Computed values

At the MS-PBEl level, Ag on the Rh site in In3 Rh2 Sc3 (P$\bar{6}$2m) (1/6 substitution) shows an average DOS within approximately ±0.4 eV of the Fermi level of 0.579 states/eV per atom.

According to OFR2, Mg2 Sn5 (P4/mbm) (remark: doubtful) has an average DOS within approximately ±0.4 eV of the Fermi level of 0.455 states/eV per atom.

At the DFT (LDA) level, a neutral Ni-on-Al antisite (site 3 of 3) in Sc2NiAl8 (P4/mmm) (44-atom cell) shows an average DOS within approximately ±0.4 eV of the Fermi level of 0.334 states/eV per atom.

At the DFT-HSE06 level, Pb on the In site in In2 Se1 (P$\bar{3}$m1) (1/18 substitution) shows an average DOS within approximately ±0.4 eV of the Fermi level of 0.235 states/eV per atom.